{"formula": "hexagonal trisodium phosphide", "xc": "PET-OMAD-S (machine-learned potential)", "softest optical mode frequency at q = 0 (negative if unstable) [cm⁻¹]": 85.57}
{"formula": "1T-hafnium(IV) sulfide", "sg": "P-3m1, trigonal", "case": "biaxially strained by +0.5% in the (0001) plane", "xc": "rev-vdW-DF2", "softest optical mode frequency at q = 0 (negative if unstable) [cm⁻¹]": 152.1}
{"formula": "hexagonal NiYZn4", "sg": "P-6m2, hexagonal", "xc": "MACE-MPA-0 (machine-learned potential)", "softest optical mode frequency at q = 0 (negative if unstable) [cm⁻¹]": 60.97}
{"formula": "Ge3Si", "sg": "Pmma", "case": "-3% biaxial strain in the (010) plane", "xc": "PET-MAD-S 1.6 (machine-learned potential)", "softest optical mode frequency at q = 0 (negative if unstable) [cm⁻¹]": 71.06}